oxygen on a monolayer of Nb on Mo on Nb(110); r2SCAN (VASP); oxygen adsorption energy (θ = 1/4 ML) -5.22 eV; E_ads(O) from 1/4 to 1/2 ML -5.00 eV; adsorption-induced work-function shift ΔΦ at θ = 1/4 ML -0.06 eV; perpendicular O vibrational frequency at 1/4 ML 484 cm⁻¹
chemisorbed O on 1 ML of Rh on Pd-covered Ir(111) strained by +8%; BEEF-vdW (Quantum ESPRESSO); oxygen adsorption energy (θ = 1/4 ML) -2.51 eV; E_ads(O) from 1/4 to 1/2 ML -1.79 eV; adsorption-induced work-function shift ΔΦ at θ = 1/4 ML 0.087 eV; perpendicular O vibrational frequency at 1/4 ML 314 cm⁻¹